Calculated properties

formula	space group	expt.	method	formation energy from the elements [eV/atom]
β-Ti3Au	Pm-3n	-	HSE06	-0.34
CaV2O6	C2/m	formation enthalpy -2335.5 kJ/mol, or -2.6895 eV/atom (298 K)	vdW-DF-cx	-2.69